Simulation summary

transition-state theory on ωB97M-V//r2SCAN+rVV10 run on amorphous Si3N4 with 4.3 NH2 and 4.3 NH per nm², reaction NH2* + Si(OH)(OtBu)3 → C12H27O4Si* + NH3 (Si(OH)(OtBu)3 = tris(tert-butoxy)(hydroxy)silane), 1.16 nm² cell, gas at 10 Pa (remark: r2SCAN+rVV10 missed its lab check on sticking probabilities; a lower path may exist; crowded by its periodic images; its edge-sharing tetrahedra may be unusually reactive; one patch of a glass that a learned potential made; the slab has a lower form; with estimated vibrations) finished: log10 of the net turnover frequency in s⁻¹ at 150 °C, neglecting competing reactions = -3.0, log10 of the net turnover frequency in s⁻¹ at 250 °C, neglecting competing reactions = -2.0, log10 of the net turnover frequency in s⁻¹ at 350 °C, neglecting competing reactions = -2.4, log10 of the net turnover frequency in s⁻¹ at 450 °C, neglecting competing reactions = -2.7
transition-state theory on rev-vdW-DF2//r2SCAN+rVV10 run on bare W(110), reaction Mo(NtBu)2(NMe2)2 → C12H29MoN4* + H* (by C-H scission; Mo(NtBu)2(NMe2)2 = bis(tert-butylimido)bis(dimethylamido)molybdenum), 1.48 nm² cell, gas at 10 Pa (remark: this method missed its lab check on sticking probabilities; with estimated vibrations) finished: log10 of the net turnover frequency in s⁻¹ at 150 °C, neglecting competing reactions = 4.2, log10 of the net turnover frequency in s⁻¹ at 250 °C, neglecting competing reactions = 4.1, log10 of the net turnover frequency in s⁻¹ at 350 °C, neglecting competing reactions = 4.1, log10 of the net turnover frequency in s⁻¹ at 450 °C, neglecting competing reactions = 4.0
transition-state theory on HSE06-D3(BJ)//r2SCAN+rVV10 run on amorphous SiO₂ with 4.1 OH/nm², reaction O-H* + HfCl4 → O-HfCl3* + HCl at a full inhibitor layer of CF3COOH (bound by CF3COOH + OH* → C2O2F3* + H2O; 3.4 per nm²), less one molecule per cell,, 1.45 nm² surface unit cell, gas-phase pressure of 10 Pa (remark: not checked against measurements; one patch of a glass that a learned potential made; the slab has a lower form; with estimated vibrations) finished: log10 of the net turnover frequency in s⁻¹ at 150 °C, neglecting competing reactions = 3.5, log10 of the net turnover frequency in s⁻¹ at 250 °C, neglecting competing reactions = 2.7, log10 of the net turnover frequency in s⁻¹ at 350 °C, neglecting competing reactions = 2.2
transition-state theory on r2SCAN+rVV10 run on clean Cu(111) surface, reaction [C2H5O]* + RuCp2 → C5H5* + [C2H5O]Ru(C5H5) (RuCp2 = bis(cyclopentadienyl)ruthenium) at a full inhibitor layer of ethanol (bound by EtOH → C2H5O* + ½ H2; 4.7 per nm²), less one molecule per cell,, 1.48 nm² surface unit cell, gas-phase pressure of 10 Pa (remark: not checked against measurements; a lower path may exist; an inhibitor lifts off the surface, over an unknown barrier; from a constrained structure, not a true saddle; the true top may be higher; with estimated vibrations) finished: log10 of the net turnover frequency in s⁻¹ at 150 °C, neglecting competing reactions = -25.3, log10 of the net turnover frequency in s⁻¹ at 250 °C, neglecting competing reactions = -20.4, log10 of the net turnover frequency in s⁻¹ at 350 °C, neglecting competing reactions = -17.0
transition-state theory on rev-vdW-DF2//r2SCAN+rVV10 run on clean Ru(0001) surface, reaction Ru(dmbd)(CO)3 → Ru(dmbd)(CO)2* + CO* (Ru(dmbd)(CO)3 = tricarbonyl(2,3-dimethylbutadiene)ruthenium) at a full inhibitor layer of (dimethylamino)trimethylsilane (bound by SiMe3(NMe2) → SiC5H14N* + ½ H2; 1.9 per nm²), less one molecule per cell,, 1.57 nm² surface unit cell, gas-phase pressure of 10 Pa (remark: not checked against measurements; from a constrained structure, not a true saddle; the product can fall back, so it assumes a further step that takes 1 s; with estimated vibrations) finished: log10 of the net turnover frequency in s⁻¹ at 150 °C, neglecting competing reactions = 3.6, log10 of the net turnover frequency in s⁻¹ at 250 °C, neglecting competing reactions = 3.0, log10 of the net turnover frequency in s⁻¹ at 350 °C, neglecting competing reactions = 2.5
transition-state theory on r2SCAN+rVV10 run on Si(100)-(2×1), with one H on each dimer atom, reaction Si-H* + Ge2H6 → Si-GeH2(GeH3)* + H2, 1.18 nm² cell, gas at 10 Pa (remark: this method missed its lab check on sticking probabilities; an upper limit; with estimated vibrations) finished: log10 of the net turnover frequency in s⁻¹ at 150 °C, neglecting competing reactions = -22.4, log10 of the net turnover frequency in s⁻¹ at 250 °C, neglecting competing reactions = -17.9, log10 of the net turnover frequency in s⁻¹ at 350 °C, neglecting competing reactions = -14.8, log10 of the net turnover frequency in s⁻¹ at 450 °C, neglecting competing reactions = -12.5
transition-state theory on r2SCAN+rVV10 run on amorphous HfO₂ with 6.7 OH/nm², reaction [CH3S]* + HfCp(NMe2)3 → NMe2* + [CH3S]Hf(C5H5)(NMe2)2 (HfCp(NMe2)3 = (cyclopentadienyl)tris(dimethylamido)hafnium) at a full inhibitor layer of methanethiol (bound by MeSH + OH* → CH3S* + H2O; 3.3 per nm²), less one molecule per cell,, 1.19 nm² surface unit cell, gas-phase pressure of 10 Pa (remark: not checked against measurements; one patch of a glass that a learned potential made; with estimated vibrations) finished: log10 of the net turnover frequency in s⁻¹ at 150 °C, neglecting competing reactions = -5.7, log10 of the net turnover frequency in s⁻¹ at 250 °C, neglecting competing reactions = -5.6, log10 of the net turnover frequency in s⁻¹ at 350 °C, neglecting competing reactions = -5.4
transition-state theory on rev-vdW-DF2//r2SCAN+rVV10 run on pristine TiN(100), reaction [C4H9S]* + Hf(NMe2)4 → NMe2* + [C4H9S]Hf(NMe2)3 (Hf(NMe2)4 = tetrakis(dimethylamido)hafnium) at a full inhibitor layer of butanethiol (bound by BuSH → C4H9S* + ½ H2; 5.6 per nm²), 1.78 nm² surface unit cell, gas-phase pressure of 10 Pa (remark: not checked against measurements; from a constrained structure, not a true saddle; its electronic state is in doubt; the final products' energy is unknown; the reference layer relaxed to a lower form; with estimated vibrations) finished: log10 of the net turnover frequency in s⁻¹ at 150 °C, neglecting competing reactions = -87.5, log10 of the net turnover frequency in s⁻¹ at 250 °C, neglecting competing reactions = -72.2, log10 of the net turnover frequency in s⁻¹ at 350 °C, neglecting competing reactions = -61.8
transition-state theory on ωB97M-V//r2SCAN+rVV10 run on amorphous Al₂O₃ with 7.2 OH/nm², reaction O-H* + SiHCl3 → O-SiHCl2* + HCl, 1.11 nm² surface unit cell, gas-phase pressure of 10 Pa (remark: r2SCAN+rVV10 missed its lab check on sticking probabilities; includes a surface proton's move; one patch of a glass that a learned potential made; other bonds change too; the slab has a lower form) finished: log10 of the net turnover frequency in s⁻¹ at 150 °C, neglecting competing reactions = 4.3, log10 of the net turnover frequency in s⁻¹ at 250 °C, neglecting competing reactions = 4.3, log10 of the net turnover frequency in s⁻¹ at 350 °C, neglecting competing reactions = 4.3, log10 of the net turnover frequency in s⁻¹ at 450 °C, neglecting competing reactions = 4.2